Calculated properties

* CaF2-type NiSi2, (001) plane strained biaxially by -0.75%: GFN1-xTB (tight binding) (remark: without LO-TO splitting) highest phonon wavenumber at q = 0 (without LO–TO splitting) 199 1/cm